compound & space group & method & G0W0-BSE energy of the first direct exciton [eV] & theoretical exciton binding energy E$_{b}$ accounted for in the optical band gap [eV] \\
\hline
CaO$_{5}$Ti$_{2}$ & Cmcm, no. 63 & G0W0 with the Bethe-Salpeter equation (from r2SCAN) & 3.88 & 0.55 \\